With PBE, we obtain for CN2Nb2Ta (space group Imm2) (+1% (010) biaxial strain) a maximum first-shell bond length around nitrogen of 2.363 angstrom and an out-of-plane strain normal to (010) of -0.428 %.